{"compound": "(010)-oriented CuBaSbSe3 surface", "space_group": "P21/m, No. 11", "system": "8.2-Å-thick slab", "method": "HISS", "theoretical bandgap [eV]": 2.06}
{"compound": "Al2CoRu", "space_group": "P4/mmm, No. 123", "method": "hybrid DFT (HSE06)", "theoretical bandgap [eV]": 0.00}
{"compound": "(010)-oriented NiCoTi2Si2 surface", "space_group": "Pmc21, No. 26", "system": "6.9-Å-thick slab", "method": "HISS", "theoretical bandgap [eV]": 0.00}
{"compound": "Ni2CoMoSi5", "space_group": "Imm2, No. 44", "method": "DFT (LDA)", "theoretical bandgap [eV]": 0.00}
{"compound": "Rb2MgZn2Se4", "space_group": "C2/m", "system": "(010) surface, 8.0 Å film", "method": "HISS", "theoretical bandgap [eV]": 2.64}
{"compound": "Pb7MgSeS7", "space_group": "Cm, No. 8", "method": "DFT (r2SCAN)", "theoretical bandgap [eV]": 0.99}
{"compound": "MoIr5", "space_group": "C2/m", "system": "(100) surface, 12.2 Å film", "method": "hybrid DFT (HSE06)", "theoretical bandgap [eV]": 0.00}
{"compound": "NbGeAs", "space_group": "P4/nmm", "system": "(100) surface, 5.3 Å film", "method": "DFT (r2SCAN)", "theoretical bandgap [eV]": 0.00}
{"compound": "InPtTa", "space_group": "F-43m, No. 216", "method": "DFT-PBEsol", "theoretical bandgap [eV]": 1.02}
{"compound": "KCsSiH6", "space_group": "F-43m, No. 216", "method": "HISS+SOC", "theoretical bandgap [eV]": 3.67}
{"compound": "(100)-oriented CuRu2O6 surface", "space_group": "P42/mnm, No. 136", "system": "9.0-Å-thick slab", "method": "vdW-DF", "theoretical bandgap [eV]": 0.00}
{"compound": "CdBeSeTe", "space_group": "P3m1, No. 156", "method": "MS1", "theoretical bandgap [eV]": 1.67}
{"compound": "wolframite-type ScTaO4", "space_group": "P2/c", "method": "hybrid DFT (HSE06)", "theoretical bandgap [eV]": 5.75}
{"compound": "(110)-oriented IrTaSi surface", "space_group": "Pnma, No. 62", "system": "4.9-Å-thick slab", "method": "DFT-PBEsol", "theoretical bandgap [eV]": 0.00}
{"compound": "SnRh6Ti3Ge2", "space_group": "Immm, No. 71", "method": "HSE12", "theoretical bandgap [eV]": 0.00}
{"compound": "K2TeBr4I2", "space_group": "C2/m, No. 12", "method": "HISS", "theoretical bandgap [eV]": 2.76}